Computed values

β-gallium oxide (C2/m), hafnium-for-gallium substitution next to a lithium-for-gallium substitution, q = 0, S = 1/2, 6-fold and 6-fold coordinated Ga sites with mean O–Ga distances of 2.00 and 2.00 Å, approximate C1 symmetry by HSE06 → spin population summed over all Ga atoms -0.01 electrons, spin population summed over all Hf atoms 0.00 electrons, spin population summed over all Li atoms 0.00 electrons, spin population summed over all O atoms 1.01 electrons
wurtzite ZnS doped with 33.3% Cd on the cation sites, cell and ions relaxed to zero stress, single Zn32Cd16S48 SQS cell by r2SCAN (remark: not checked against measurements) → piezoelectric coupling coefficient k_t^2 0.8 %
adsorbate-free Ti(0001) surface, ordered monolayer of the thiol C6H6S (R-SH → RS* + ½ H2, R = phenyl), Γ = 3.37 molecules nm⁻², 1/cell by r2SCAN+rVV10 on rev-vdW-DF2 geometries (remark: not checked against measurements; r2SCAN+rVV10's magnetism here may be an artefact) → substrate work function before coating 4.63 eV
a-HfO2 (6.7 OH/nm²), band of the Hf-O stretch of O bonded to two Hf (mixed with the Hf-O stretch of OH bonded to two Hf; one mode per cell) at the reacting site before the step O-H* + O-HfCl3* → (O)2HfCl2* + HCl (earlier: HfCl4 binds at O-H and loses Cl as HCl), simulation cell of 1.2 nm² by rev-vdW-DF2 (remark: one small patch, and a learned potential made the glass) → average length of the stretching bonds 2.017 Å
clean (0001) facet of α-Al2O3, ligand transfer O* + COF2 → O-COF* + F*, which hands F to a top Al atom (originally bonded to 3 O), cell area 1.37 nm² by r2SCAN+rVV10 (remark: not checked against measurements; a barrierless path may exist; a higher saddle may lie on the way; the saddle covers only a later part of the step; the saddle covers only part of the step) → reverse activation energy 1.21 eV
Mn in place of Ti paired with a vacancy of O at the 180° domain wall on (100) in tetragonal PbTiO3, with a and b clamped to SrTiO3, charge 0, defect at (0.5, 0.5, 0.5) and (0.5, 0.5, 0) of the non-polar parent's cell, one defect per 65 Å² of wall by r2SCAN on r2SCAN+rVV10 geometries (remark: not checked against measurements; the defect partly reverses its neighbours; the wall slides freely from some places) → domain-wall binding energy of the defect (positive = bound) 0.051 eV
loss of H⁺ from [Pb(H3SiO4)(H2O)3]⁺ to give [Pb(H3SiO4)(OH)(H2O)2] in water, ligand, in any protonation state: silicate by LC-ωPBE-D3(BJ)/SMD//B3LYP-D4 with no outer waters and a literature proton hydration energy (remark: the same calculation in ωB97M-V/SMD missed its lab check; the method's mean absolute error on like measurements is 4.1 log units) → pK_a at 25 °C 8.7
HCOOH on EtCp-precovered Ru(10-15) (1.8 EtCp/nm²), A = 1.69 nm² by rev-vdW-DF2 (remark: an adsorbed state may be short-lived) → Bader charge on the adsorbate (net) -0.57 e, ΔWF on adsorption 0.09 eV, upper end of the adsorbate's harmonic vibrational spectrum 3367 cm⁻¹
H-terminated Ge(111) (one H per surface Ge atom), etch step (*Ge)3GeH + F2(g) → (*Ge)2GeHF + *GeF (F2 breaking the Ge-Ge back bond), in-plane cell area of 1.25 nm² by r2SCAN+rVV10 (remark: its k-points omit Γ, so the gap may be too wide) → vacuum-referenced highest occupied eigenvalue of the slab prior to the step -4.69 eV, energy of the lowest unoccupied state of the initial slab, referenced to vacuum -3.21 eV, highest occupied energy level of the slab relative to vacuum after the reaction step and removal of any gaseous product -4.93 eV, E_LUMO − E_vac of the slab (after the step, any gaseous product desorbed) -3.32 eV
the gas-phase protolysis RhCp(CO)2 + CH3SH → Rh(CH3S)(CO)2 + CpH by transition-state theory with Eckart tunneling on PBE0-D3(BJ)//ωB97X-D3(BJ) (remark: the same calculation in ωB97M-V missed its lab check on rates; part of the path wasn't followed, so the barrier may be higher) → log10 k_HPL at 100 °C (k in cm³/molecule/s) -23.6, log10 k_HPL at 200 °C (k in cm³/molecule/s) -21.0, log10 k_HPL at 300 °C (k in cm³/molecule/s) -19.7, log10 k_HPL at 400 °C (k in cm³/molecule/s) -19.0
amorphous In-Ga-Zn oxide (In:Ga:Zn = 2:1:3), O atom (bonded to 2 Ga and 1 Zn; 3.57 Å from the defect) at interstitial H (charge -1; as a hydroxyl; nearest metals Zn at 2.4 Å, Ga at 2.5 Å, Ga at 2.5 Å, Ga at 2.6 Å and Zn at 3.3 Å) by r2SCAN (remark: not checked against measurements; a learned potential made the glass; metals trap two of the electrons, and in HSE06 such forms are almost never as stable as charge +1; includes a lasting rearrangement of the glass; without the cell's charged background, about 0.2 eV higher per unit of positive charge; with the core hole its sign may differ) → initial-state contribution to the O 1s binding energy shift from the average over O atoms in the defect-free film -0.45 eV, initial-state contribution to the O 1s binding energy shift, referenced to the same atom with no defect present -0.37 eV
interstitial fluorine impurity just beneath the (111) face of rhodium, most favorable subsurface site in the 2.15–4.3 Å depth range for the most weakly adsorbed atom at a coverage of 5.3 F atoms per nm² (3 per supercell), the rest left on the surface by rev-vdW-DF2 (remark: a host atom moved far off its site; metastable, as a structure with a displaced host atom lies lower) → h_F above the clean-surface top atomic plane -2.65 Å, minimum F–Rh interatomic distance 2.07 Å, minimum separation between this F and the remaining F adatoms 4.76 Å, q_Bader(F) -0.67 e
gaseous ZrHCl, name: chlorohydridozirconium by binary-encounter-Bethe (BEB) theory on G0W0 levels//ωB97X-D3(BJ) (remark: not checked against measurements) → total cross section for ionization by electron impact at 8 eV 0.170 Å², total cross section for ionization by electron impact at 10 eV 0.763 Å², total cross section for ionization by electron impact at 12 eV 1.59 Å², total cross section for ionization by electron impact at 15 eV 3.49 Å², total cross section for ionization by electron impact at 20 eV 5.92 Å², total cross section for ionization by electron impact at 30 eV 8.50 Å²
wurtzite AlN (P63mc), W on Al's site, charge +2, spin 1/2, about Cs symmetry, nucleus: N with 1 W at 1.96 Å and 3 Al at 1.96 Å, 1.96 Å from the atom with the most spin by r2SCAN on HSE06 geometries → ¹⁴N NQCC -0.81 MHz, spin density integrated over the atom's Voronoi cell 0.066 electrons
amorphous In-Ga-Zn oxide (In:Ga:Zn = 1:4:1), O atom (bonded to 2 In and 2 Ga; 3.91 Å from the defect) at interstitial H (charge +1; as a hydroxyl; nearest metals Ga at 2.3 Å, Ga at 2.4 Å, Ga at 2.7 Å, Ga at 3.0 Å and Ga at 3.0 Å) by r2SCAN (remark: such values missed their lab check; a learned potential made the glass) → ¹⁷O C_Q 4.09 MHz, EFG tensor asymmetry 0.29
Sr-substituted Pbca Hf0.5Zr0.5O2 (antipolar orthorhombic), Sr/(all cations) = 3.12%, compensating O vacancy site fraction = 1.56%, on a (111) polar-phase template at -2% epitaxial strain, in its own energetically favored orientation, one Zr16Hf15SrO63 quasirandom configuration by LDA (remark: not checked against measurements) → energy referenced to the polar Pca21 film -22.9 meV per formula unit
Si–N bond-breaking reaction between H3PO4 and Si(OH)3-NHSi(OH)3 (silicon nitride in the cluster approximation) under aqueous conditions, 3 extra explicit H2O, [etchant] = 1 M, associative pathway by ωB97M-V/C-PCM//B3LYP-D4 (remark: this method missed its lab check) → Gibbs free energy of the first intermediate (adduct) relative to the separated reactants at 25 °C 12.5 kJ/mol, Gibbs free energy of the second intermediate (adduct) relative to the separated reactants at 25 °C 20.1 kJ/mol, Gibbs free energy of TS3 (Si-N bond cleavage and H transfer) relative to the separated reactants at 25 °C 32.5 kJ/mol
TaN(100) (cubic, clean, distorted), surface Ta atom (bonded to 5 N, and to O of the adsorbate; 0.7 Å below the adsorbate-free surface's top heavy atom; one of 2 alike) beside intact adsorbed W(CO)6, adsorbed at a surface density of 0.65 × 10¹⁴ per cm² by r2SCAN ΔSCF on r2SCAN+rVV10 geometries (remark: its lab check passed, but had no case like this; the thin slab distorts; the surface is metastable, as it has a lower form; a lower magnetic state wasn't used; the slab is probably too thin, so it may be 0.4 eV off) → E_B(Ta 4f7/2) − E_B(substrate Ta 4f7/2) 0.08 eV, Ta 4f7/2 core-level shift excluding final-state screening, relative to the same line of the substrate -0.03 eV, final-state term of ΔE_B(Ta 4f7/2) relative to the substrate peak 0.11 eV
gas-phase ion-pair formation e⁻ + Sc(NH2)(OEt)2 → Sc(NH2)(OEt)⁺ + OEt⁻ + e⁻ by ωB97M-V//ωB97X-D3(BJ) (remark: not checked against measurements) → minimum energy thermochemically required for the reaction at 0 K 9.04 eV
regular silicon-silicon bond with extra nitrogen close to the interface between SiO2 and Si(001) (model 2), 1.9 angstroms inside the silicon from interface 1 by HSE06 (remark: one site in one model; its rebonding leaves an atom further out short of a bond; not checked against measurements) → BE relative to gas-phase atomic N (E_C − E_F = 0 in Si, positive = favorable binding) 5.76 eV
amorphous-phase In2O3, O atom (bonded to 4 In; 3.20 Å from the defect) at interstitial H (charge -1; as H on metal; nearest metals In at 1.9 Å, In at 2.7 Å, In at 2.9 Å, In at 3.1 Å and In at 3.2 Å) by r2SCAN (remark: not checked against measurements; a learned potential made the glass; usually not the lowest form at this charge; without the cell's charged background, about 0.2 eV higher per unit of positive charge; with the core hole its sign may differ) → initial-state contribution to the O 1s binding energy shift from the average over O atoms in the defect-free film -0.08 eV, initial-state contribution to the O 1s binding energy shift, referenced to the same atom with no defect present -0.05 eV
IrSi (iridium monosilicide) (Pnma), vacancy-mediated sodium diffusion, Si-substitutional, in a pair with V_Si, axes chosen so that c > a > b by PBEsol on r2SCAN geometries (remark: not checked against measurements; an upper bound; activation energies built on it missed their lab check) → activation energy for migration in the [010] direction 1.85 eV, upper bound on E_m for in-plane migration in (001) 2.35 eV, upper-bound activation energy for migration in three dimensions 2.66 eV, energy of the highest solute–vacancy exchange transition state above the lowest-energy solute–vacancy pair 0.62 eV
reaction AlI* → Al* + I* on Al-terminated Al3Ta(110) precovered with 17.2 Al per nm², A = 1.4 nm² by harmonic transition-state theory on rev-vdW-DF2 (remark: this method missed its lab check on clean surfaces' barriers; the surface itself rearranges) → log₁₀ of the forward rate constant k_f (s⁻¹) at 200 °C 8.6, log₁₀ of the forward rate constant k_f (s⁻¹) at 300 °C 9.3, log₁₀ of the forward rate constant k_f (s⁻¹) at 400 °C 9.8, log10 of the reverse rate coefficient in s⁻¹ per surface site at 300 °C, for unit coverages of the reacting species 10.0, log10 of the fraction of gas-phase collisions with the surface that lead to reaction at 300 °C 0.0
clean Si0.5Ge0.5(001) (2 × 1), band of the rock of BH2 bonded to Si (one mode per cell) at the reacting site after the step BH3(g) → BH2* + H* (at the two atoms of one dimer (bare Si and bare Si)), simulation cell of 2.5 nm² by r2SCAN+rVV10 (remark: the product may have lower forms) → harmonic frequency 593 cm⁻¹, harmonic frequency with H replaced by D 479 cm⁻¹
a single Ni adatom on W(211) by PBEsol (remark: the same calculation in r2SCAN+rVV10 missed its lab check on metal adatoms) → energy change on adsorbing an isolated atom on the surface (negative if bound) -5.786 eV
the reaction Si3H8* → SiH3SiH2SiH2* + H* on Si-terminated PtSi(011) (axes b < a < c) precovered with 15.8 Si per nm², 1.58 nm² cell by harmonic transition-state theory on r2SCAN+rVV10//rev-vdW-DF2 (remark: the same calculation in rev-vdW-DF2 missed its lab check on clean surfaces' barriers; the search may have missed a lower arrangement of the layer) → log₁₀ of the forward rate constant k_f (s⁻¹) at 200 °C 4.4, log₁₀ of the forward rate constant k_f (s⁻¹) at 300 °C 5.6, log₁₀ of the forward rate constant k_f (s⁻¹) at 400 °C 6.5, log10 of the fraction of gas-phase collisions with the surface that lead to reaction at 300 °C -6.4
4H-SiC (P63mc), P on Si's site next to a vacancy of Si, on the hexagonal site of Si and the quasi-cubic site of Si, net spin 2 μB at charge +1 and 3 μB at charge 0, in a metastable form at charge +1 by HSE06 (remark: the same atoms are lower as another defect; may be a broken-symmetry spin state; the spin is unsure) → mass-weighted displacement ΔQ between charge states +1 and 0 0.74 amu^½ Å, maximum atomic displacement between charge states +1 and 0 0.11 Å
amorphous SiO2 with 4.1 OH per nm², band of the rock of CH3 bonded to C (mixed with the rock of CH3 bonded to N; the lower in wavenumber of 2 such; one mode per cell) at the reacting site after the step O-H* + (O)2Hf(NEtMe)2* → (O)3Hf(NEtMe)* + HNEtMe (earlier: Hf(NEtMe)4 binds at O-H and loses NEtMe as HNEtMe, then the grafted group loses NEtMe as HNEtMe to another O-H), 1.5 nm² cell by rev-vdW-DF2 (remark: such values missed their lab check in r2SCAN+rVV10; one small patch, and a learned potential made the glass; the product may have lower forms) → harmonic frequency 1068 cm⁻¹
silicon (100) surface, initially bare with p(2×2) buckled dimers, with 6.8 × 10¹⁴ S atoms/cm² adsorbed, removal of one surface atom as SiS(g), cell area 1.18 nm² by rev-vdW-DF2//r2SCAN+rVV10 (remark: not checked against measurements; a rebuilt layer, which a real surface needn't reach; an upper bound) → minimum removal energy over the sites sampled, any ligands coming from the surface 3.80 eV
β-ZrF4(-111) surface, reaction Zr(C2H5)4* → Zr vacancy + Zr(C2H5)4(g) at a top Zr atom (originally bonded to 6 F), cell area 1.80 nm² by ωB97M-V//r2SCAN+rVV10 (remark: not checked against measurements) → energy required for desorption of the etch product 1.44 eV
gaseous AlMe(NiPr2), name: (diisopropylamido)(methyl)aluminium by CCSD(T)//ωB97X-D3(BJ) (remark: not checked against measurements) → VIE 6.83 eV, adiabatic ionisation energy 5.56 eV, EA (vertical) 0.69 eV, adiabatic EA 1.06 eV, vertical photodetachment energy of the anion 1.33 eV
D1a WNi4 by RPBE + Boltzmann transport (remark: the same calculation in r2SCAN missed its lab check) → electrical resistivity due to phonon scattering at 673 K, current along a 80.7 micro-ohm cm, c-axis phonon-limited resistivity at 673 K 51.5 micro-ohm cm, direction-averaged phonon-limited resistivity at 673 K 67.9 micro-ohm cm